(001)-oriented anatase TiO2 after surface hydroxylation (4.7 × 10¹⁴ terminal OH groups/cm²), S atom (in CH3O3S; bonded to 3 O and C) of reacted MeSO3H (split into CH3O3S (on Ti) and H (on O)), coverage 0.78 per nm² by HSE06 ΔSCF on r2SCAN+rVV10 geometries (remark: not checked against measurements; the real surface's full reconstruction is left out; other products may be lower) → chemical shift ΔE_b of the S 2p3/2 core level relative to S with 3 O and one C as bonded neighbours in an isolated CH3SO3H molecule -0.61 eV